Formula  Space group  Functional  Remark  ΔHf [eV per atom]
Zr₂Si₃C₅  I-4m2  DFT (PBEsol)  -  -0.07
CsK₂F₃  P-3m1  HSE06 hybrid DFT  -  -2.75
AgInSn  R3m  PET-OMAD-S (machine-learned potential)  doubtful: it relaxed to a cell whose proportions differ from the given one's by over 8%  0.05
TlInCuCl₂Br₂  Cmcm  WC  -  -0.81